DFT results

When antisite disorder in Co2Si (space group Pnma) (long-range order parameter 0.74, where 1 is ordered and 0 random, begun with parallel moments, atoms at rest, averaged over directions) is calculated with PBEsol + Kubo-Greenwood (remark: not checked against measurements; may be somewhat high, as the method gives the perfect crystal a resistivity too; the host has few or slow carriers, so it may be off severalfold; any ferromagnetism of this host is weak, and may not be real), the single-spin-channel residual resistivity ρ0 (spin parallel to the initial magnetisation) is 250 micro-ohm cm and the residual resistivity ρ_↓ of the spin channel antiparallel to the initial magnetic moments is 440 micro-ohm cm. When Ni3Al in the amorphous state (melt-quenched, collinear FM starting moments, without lattice vibrations) is calculated with LDA + Kubo-Greenwood on PBEsol geometries (remark: the same calculation in PBEsol missed its lab check on glasses; a learned potential made the glass), the ρ_res of the spin channel aligned with the starting moments alone is 160 micro-ohm cm and the single-channel residual resistivity for spin opposite to the starting moments is 160 micro-ohm cm.